DFT results

near-surface H out-diffusion in Ir(111), from the most stable absorbed state of H at depth 2.15–4.3 Å to that at depth ≤ 2.15 Å, at 1.7 atoms/nm², tunneling ignored by BEEF-vdW + harmonic transition-state theory on rescaled rev-vdW-DF2 geometries and vibrations => log10 of the rate constant in s⁻¹ (200 °C) 7.2, log10 of the rate constant in s⁻¹ (300 °C) 8.2, log10 of the rate constant in s⁻¹ (400 °C) 8.9
reaction Ru(CH2CHCH2)2(cod)* + O* → Ru(CH2CHCH2)(cod)* + CH2CHCH2O* on Ru(0001), cod: 1,5-cyclooctadiene by optB88-vdW//rev-vdW-DF2 (remark: this method puts whole depositions too far uphill) => reaction energy (each species adsorbed separately) -1.10 eV
amorphous InGaZnO4 with a low mass density of 5.24 g cm⁻³, In atom (bonded to 5 O; 3.52 Å from the defect) at interstitial H (charge -1; as H on metal; nearest metals Ga at 1.6 Å, Zn at 1.7 Å, In at 3.3 Å, Ga at 3.4 Å and In at 3.4 Å) by HSE06 on r2SCAN geometries (remark: such values missed their lab check, which had only other elements; a learned potential made the glass; usually not the lowest form at this charge) => quadrupole coupling C_Q of ¹¹⁵In 359 MHz
Cl-atom loss on electron ionization of gaseous MoF2Cl4 (products: MoF2Cl3⁺ + Cl + 2 e⁻) by PBE0-D3(BJ)//ωB97X-D3(BJ) (remark: not checked against measurements) => thermochemical threshold energy at 0 K 10.83 eV
clean (110) facet of Mo, reaction Ru(EtCp)(dmpd) → C14H19Ru* + H* (by C-H scission; Ru(EtCp)(dmpd) = (2,4-dimethylpentadienyl)(ethylcyclopentadienyl)ruthenium), surface cell area 1.12 nm² by RPBE//r2SCAN+rVV10 (remark: r2SCAN+rVV10 missed its lab check on barriers; a lower path may exist) => transition-state energy (relative to the separated reactants) 0.00 eV
adsorbed SiF2N(CH3)2 on the Si-terminated (011) facet of IrSi (axes chosen so that b < a < c) by rev-vdW-DF2 => shortest bond from adsorbate N to surface Si 1.94 Å, shortest bond from adsorbate Si to surface Ir 2.28 Å, shortest bond from adsorbate Si to surface Si 2.74 Å, C-N bond length within the adsorbate 1.49 Å, N-Si bond length within the adsorbate 1.89 Å, Si-F bond length within the adsorbate 1.61 Å
Si, C interstitial, charge -1, spin 1/2, about Cs symmetry, nucleus: Si with 4 Si at 2.36 to 2.44 Å, 5.72 Å from the atom with the most spin by HSE06 (remark: the isotropic part lacks core polarization) => isotropic ²⁹Si hyperfine coupling a -74.0 MHz, axial ²⁹Si hyperfine coupling b (A∥ = a + 2b) -3.83 MHz
Li2LaTa2O7 in I4/mmm, #139, r2SCAN-optimized geometry by r2SCAN + spin-orbit coupling + Boltzmann transport with a constant mean free path (remark: not checked against measurements) => transverse orbital magnetoresistance Δρ/ρ (averaged over three axes, with field times mean free path at 100 T nm) 0.33 %, transverse orbital magnetoresistance Δρ/ρ (averaged over three axes, with field times mean free path at 1000 T nm) 21 %, longitudinal orbital magnetoresistance Δρ/ρ (averaged over three axes, with field times mean free path at 100 T nm) 0.069 %, longitudinal orbital magnetoresistance Δρ/ρ (averaged over three axes, with field times mean free path at 1000 T nm) 2.0 %
the gas-phase ion-pair formation e⁻ + TaFCl2 → TaFCl⁺ + Cl⁻ + e⁻ by ωB97M-V//ωB97X-D3(BJ) (remark: not checked against measurements; a ground state's spin is unsure; spin-contaminated) => thermochemical threshold energy at 0 K 9.29 eV
aqueous cleavage of the B-N bond of B(OH)2-NHBH2 (a cluster model of boron nitride) by water (helped by H3PO4), with 3 extra explicit water molecules and 1 M etchant, via an associative route by r2SCAN-D4/SMD//B3LYP-D4 (remark: this method missed its lab check) => Gibbs energy of the reactant complex relative to the separated reactants (25 °C) 18.0 kJ/mol, Gibbs energy of the first transition state relative to the separated reactants (B-O forms, 25 °C) 58.5 kJ/mol, Gibbs energy of the first intermediate relative to the separated reactants (adduct, 25 °C) 54.6 kJ/mol, Gibbs energy of the second transition state relative to the separated reactants (2 H transfers, 25 °C) 65.9 kJ/mol, Gibbs energy of the second intermediate relative to the separated reactants (adduct, 25 °C) 52.3 kJ/mol, Gibbs energy of the product complex relative to the separated reactants (25 °C) -16.6 kJ/mol
amorphous SiO2 with 4.1 OH per nm², reaction C5H13O2Si* + H* → C3H8 + C2H6O2Si* at a full inhibitor layer of trimethoxy(propyl)silane (bound by Si(nPr)(OMe)3 + H* → SiC5H13O2* + CH4O; 2.8 per nm²), 1.45 nm² cell by HSE06-D3(BJ)//r2SCAN+rVV10 (remark: r2SCAN+rVV10 missed its lab check on layers' densities and losses; one patch of a glass that a learned potential made; the slab has a lower form) => reaction energy (to the adsorbed products) -0.84 eV, reaction energy (to the separated products) -0.66 eV, desorption energy of the gaseous product 0.18 eV
hydrolytic Si–N scission mediated by aqueous H2SO4 in a Si(NHSiH3)2F-NHSiH3 cluster representing silicon nitride, 3 additional explicit water molecules, 1 M preassociated etchant, associative pathway by LC-ωPBE-D3(BJ)/SMD//B3LYP-D4 (remark: this method missed its lab check; the change with temperature is unreliable; ωB97M-V's Si-N barriers are far below those from measured etch rates) => log10 of the Eyring rate per bond in s⁻¹ (80 °C, 1 mol/L of preassociated etchant) 2.4, log10 of the Eyring rate per bond in s⁻¹ (160 °C, 1 mol/L of preassociated etchant) 4.1